Calculated properties

Calculations on TaVSe₅ (I4mm) with PW91 yield a mean density of states in a window of roughly ±0.2 eV centred on EF of 0.530 states/eV per atom, a spin polarization P close to the Fermi level of 49.63 % and a maximum local spin moment of 1.187 Bohr magnetons.
With DFT (r2SCAN), we obtain for HfZr₆TiN₈ (P2/m) (+1.5% strain applied along the [010] axis) a volume of 11.8 Å³ per atom.